DFT results

PBEsol ΔSCF on r2SCAN+rVV10 geometries gives an N atom (in N2; bonded to N) of reacted N2O (split into N2 (on Pt) and O (on Pt)) on Pt(111) (clean surface) (at a coverage of 0.94/nm²) (remark: other products may be lower) a binding energy of the N 1s photoemission line (zero at the Fermi level, calibrated using one measured line) of 399.35 eV. r2SCAN-D4/SMD//B3LYP-D4 with no outer waters predicts that the aqueous conversion of [Zr(C2H3O2)(OH)2(H2O)5]⁺ (dodecahedral, singlet, ligand bound by 1 carboxyl O) to [Zr(C2H3O2)(OH)2(H2O)4]⁺ (dodecahedral, singlet, ligand bound by 2 carboxyl O) (balanced by liquid water; ligand, in any protonation state: acetate) (remark: not checked against measurements) has a standard ΔG at 25 °C of -13.3 kJ mol⁻¹. r2SCAN on r2SCAN+rVV10 geometries gives the reaction Si-O + HCl → Si-Cl + H-O of one molecule with one Si-O bond in non-crystalline SiOCN with 11 atom % H (represented by Si40O40N18C10H14) (lowest value found among bonds of this type) (remark: barely checked against measurements; the glass is a bond-switching model; probably about 0.2 eV too low, to judge by coupled cluster on molecules) a transition state energy ETS (referenced to the free gas and pristine glass) of 0.65 eV. r2SCAN+rVV10//rev-vdW-DF2 gives CHCHCH on the Si/Ti-terminated C54 TiSi2(131) surface (a < b < c setting) (remark: the same calculation in rev-vdW-DF2 missed its lab check) a formation energy referenced to gas-phase CH4 and H2 of 2.74 eV.